DFT results

HSE06 predicts that Cu2HfSSe2 (C2/m) (-1.2% uniaxial strain along [010]) has a longest distance from Se to its first shell of neighbours of 2.869 Å and a mean transverse strain of 0.353 %. r2SCAN+D3(BJ) gives LuSe5 (Cmcm) (biaxially strained by -1.5% in the (010) plane) a longest distance from Se to its first shell of neighbours of 2.992 Å and a strain normal to the (010) plane of 0.482 %. r2SCAN+rVV10 gives α-GeSe (biaxially strained by +3% in the (001) plane) a longest distance from Se to its first shell of neighbours of 2.594 Å and a strain normal to the (001) plane of -3.594 %. r2SCAN gives LuInSc2Tl4Se8 (C2/m) (at 0.5 GPa) a longest distance from Se to its first shell of neighbours of 2.803 Å and a change in volume of -1.048 %. PBEsol gives V3Se4 (P-1) (uniaxial strain ε = +0.75% along [100]) a longest distance from Se to its first shell of neighbours of 2.690 Å and a mean transverse strain of -0.155 %. r2SCAN+D3(BJ) predicts that Cu4HfZrSe6 (Pm) (uniaxial strain ε = +0.8% along [010]) has a longest distance from Se to its first shell of neighbours of 2.798 Å and a mean transverse strain of -0.230 %. HSE06 predicts that Al3GaSe6 (Cm) (biaxially strained by +3% in the (001) plane) has a longest distance from Se to its first shell of neighbours of 2.481 Å and a strain normal to the (001) plane of -1.267 %. HSE06+D3 predicts that C10H6Se2 (P-1) (at 1.5 GPa) has a longest distance from Se to its first shell of neighbours of 1.876 Å and a change in volume of -10.28 %. r2SCAN+rVV10 gives Mo2SSe3 (Cm) (at 0.5 GPa) a longest distance from Se to its first shell of neighbours of 2.639 Å and a change in volume of -1.574 %. r2SCAN+D3(BJ) predicts that Hf2Sn3Se10 (C2/m) (biaxially strained by -1.5% in the (001) plane) has a longest distance from Se to its first shell of neighbours of 2.759 Å and a strain normal to the (001) plane of 0.954 %. HSE06+D3 gives Mo3S4Se2 (Cm) (at 4 GPa) a longest distance from Se to its first shell of neighbours of 2.492 Å and a change in volume of -7.528 %. r2SCAN gives Cd8Mg2SeSTe8 (P1) (P = 3 GPa) a longest distance from Se to its first shell of neighbours of 2.659 Å and a change in volume of -5.989 %. r2SCAN gives Ta2Se3 (P21/m) (+3% biaxial strain in the (001) plane) a longest distance from Se to its first shell of neighbours of 3.317 Å and a strain normal to the (001) plane of -1.491 %. r2SCAN+D3(BJ) predicts that W4S3Se5 (Pm) (biaxially strained by +0.8% in the (001) plane) has a longest distance from Se to its first shell of neighbours of 2.538 Å and a strain normal to the (001) plane of -0.320 %. r2SCAN+D3(BJ) predicts that Se2S (P21) (at 8 GPa) has a longest distance from Se to its first shell of neighbours of 2.546 Å and a change in volume of -24.79 %. HSE06 predicts that KAg3ZrSe2S2 (Cmm2) has a longest distance from Se to its first shell of neighbours of 2.745 Å. rVV10 gives Pd2TeSeO6 (Cm) (+2% uniaxial strain along [010]) a longest distance from Se to its first shell of neighbours of 1.876 Å and a mean transverse strain of -0.416 %. HSE06 gives Pb4Cd2TeSSe4 (C2) (biaxially strained by -0.8% in the (100) plane) a longest distance from Se to its first shell of neighbours of 3.177 Å. r2SCAN+rVV10 predicts that Mg2Ge2Se3Te3 (Cm) (biaxially strained by -2% in the (001) plane) has a longest distance from Se to its first shell of neighbours of 3.503 Å and a strain normal to the (001) plane of 3.085 %. PBEsol predicts that Ag4Tl4S6TeSe (P1) (uniaxial strain ε = +3.6% along [001]) has a longest distance from Se to its first shell of neighbours of 2.686 Å and a mean transverse strain of -1.361 %. r2SCAN+D3(BJ) gives Sb6SeS5 (P1) (at 1 GPa) a longest distance from Se to its first shell of neighbours of 3.045 Å and a change in volume of -3.767 %. r2SCAN+rVV10 predicts that Pb2Sn6Se7S (Cm) (biaxially strained by -2% in the (010) plane) has a longest distance from Se to its first shell of neighbours of 3.143 Å and a strain normal to the (010) plane of 1.391 %. HSE06 predicts that HgZnSe2 (Cm) (uniaxial strain ε = +0.75% along [11-20]) has a longest distance from Se to its first shell of neighbours of 2.649 Å and a mean transverse strain of -0.236 %. HSE06 gives RbAu2PSe4 (I222) (+1.5% biaxial strain in the (001) plane) (remark: doubtful: two programs disagree under PBEsol) a longest distance from Se to its first shell of neighbours of 2.444 Å. HSE06 predicts that NaMg2AlSeS3 (Cm) (biaxially strained by -1% in the (010) plane) has a longest distance from Se to its first shell of neighbours of 2.810 Å and a strain normal to the (010) plane of 1.111 %. r2SCAN gives In2Se (Pnnm) (at 4 GPa) a longest distance from Se to its first shell of neighbours of 3.082 Å and a change in volume of -9.402 %.